Simulation summary

We ran r²SCAN on EuIrSi3 (I4mm) and found that its absolute value of the nuclear quadrupole coupling constant of iridium is 162 MHz and its position of the highest-frequency peak in the iridium NQR spectrum is 81.0 MHz.
We ran r2SCAN+rVV10 on RbOsCl<sub>2</sub>F<sub>6</sub> (Pmmn, orthorhombic) and found that its absolute value of the nuclear quadrupole coupling constant of osmium is 31.7 MHz and its position of the highest-frequency peak in the osmium NQR spectrum is 18.0 MHz.
We ran r2SCAN+rVV10 on Ba2IrGa2 (R-3m) and found that its absolute value of the nuclear quadrupole coupling constant of iridium is 216 MHz and its position of the highest-frequency peak in the iridium NQR spectrum is 108 MHz.
We ran r²SCAN on NiIrAu (P4/nmm, tetragonal) and found that its absolute value of the nuclear quadrupole coupling constant of iridium is 17.8 MHz, its position of the highest-frequency peak in the iridium NQR spectrum is 8.90 MHz, its EFG V<sub>zz</sub> (Au) is 7.98 ×10²¹ V/m², its EFG asymmetry parameter η at the Au site is 0.00, its absolute value of the nuclear quadrupole coupling constant of gold is 106 MHz and its position of the highest-frequency peak in the gold NQR spectrum is 52.8 MHz.